Simulation summary

crystal & case & functional & remark & log10 of the rate of crossing the barrier in s⁻¹ (from the gas at 1 Torr, per free site, 100 °C) & log10 of the rate of crossing the barrier in s⁻¹ (from the gas at 1 Torr, per free site, 200 °C) & log10 of the rate of crossing the barrier in s⁻¹ (from the gas at 1 Torr, per free site, 300 °C) & log10 of the rate of crossing the barrier in s⁻¹ (from the gas at 1 Torr, per free site, 400 °C) & log10 of the rate constant of crossing the barrier in s⁻¹ (from the adsorbed state, 100 °C) & log10 of the rate constant of crossing the barrier in s⁻¹ (from the adsorbed state, 200 °C) \\
\hline
α-cristobalite SiO₂(101) surface with 4.9 single silanol groups/nm² & reaction O-H* + Ge2H6 → O-GeH3* + GeH4 (first ligand exchange; GeH3 = germyl), 1.63 nm² cell & transition-state theory on HSE06-D3(BJ)//r2SCAN+rVV10 with a CCSD(T) cluster correction & r2SCAN+rVV10 missed its lab check on barriers & -22.5 & -17.6 & -14.3 & -12.0 & -16.7 & -10.8 \\